compound  space group  system  theory  remark  substitutional energy [eV]
Ca2Zn3In  Cm  Ga substituting for In, 1 in 4  optB88-vdW  doubtful: it includes the strain energy of another functional's geometry  -0.25
LaAuSTe  #57  I_S defect, 1 in 8  TM  doubtful: it includes the strain energy of another functional's geometry  1.41
Cs₂RbAlCl₆ (cesium rubidium aluminum chloride)  Fm3̄m  potassium-on-rubidium substitution, 1 of 4 replaced  DFT (r2SCAN)  -  -0.12
SrB2F8  #12  Al_B defect, 1 in 8  r²SCAN+D3(BJ)-ATM  -  -1.98
Ti3Hf2C2N3  C2  O substituting for C (next to 2 Hf and 4 Ti), 1 in 10  hybrid DFT (HSE06)  doubtful: it includes the strain energy of another functional's geometry  -3.02
Co2AlSi2  #164  Ru_Co defect, 1 in 12  MACE-MPA-0 (machine-learned potential)  -  0.45
In2Ga5Sb7  P1  S substituting for Sb (site 5 of 7), 1 in 14  DFT (r2SCAN)  doubtful  0.13
ZrV2Ga4  I4/mmm  Hf substituting for Zr, 1 in 4  DFT (PBEsol)  -  0.37
SnSi10C  #6  Al_Si defect (site 10 of 10), 1 in 40  MACE-MPA-0 (machine-learned potential)  -  0.56
Y4AgSeS2  #10  Te_S defect (site 2 of 2), 1 in 8  DFT (PBEsol)  -  1.91
CuGa3Al2O8  Imm2  N substituting for O (next to 2 Al and 2 Ga), 1 in 16  DFT (r2SCAN)  -  2.69
FeNi4  R-3m  Au substituting for Ni (next to 3 Fe and 9 Ni), 1 in 28  PET-OMat-S (machine-learned potential)  -  0.61
Mg2LaSi2  #123  Pb_Si defect, 1 in 16  MACE-MPA-0 (machine-learned potential)  -  1.16
La2BiO2  #139  Y_Bi defect, 1 in 5  PET-OMAD-S (machine-learned potential)  -  0.75
ordered CaGa0.5Al0.5  #63  Zn_Al defect, 1 in 8  rev-vdW-DF2  doubtful: it includes the strain energy of another functional's geometry  0.14
Mg2AgF5  #63  Br_F defect (site 3 of 3), 1 in 30  hybrid DFT (HSE06)  -  3.30